First-principles data

Compound, Space group, System, Theory, Result
La2ScLuO6, Pm, -1% uniaxial strain along [001], PBE, longest Sc bond length in the first coordination shell 2.050 Å; ⟨ε_⊥⟩ 0.320 %
CdZnS2, P3m1, -, PBEsol, theoretical direct band gap 1.316 eV